Computed values

compound	space group	method	result
Sc4Zr3O12(01-4)	P-1	r2SCAN	surface energy per unit area 1.15 J m⁻²
HfWO4	P2/c	r2SCAN	density 9.94 g/cm^3; formation energy ΔE_cp relative to the most competing phases 209 meV/atom; E_coh per atom 7.02 eV per atom
TiTa2O6	C2/m	r2SCAN	atomic volume 11.4 Å³/atom
Cd2Zn2Te3Se	C2	r²SCAN+rVV10	shear modulus μ 19 GPa; modulus of elasticity in tension 51 GPa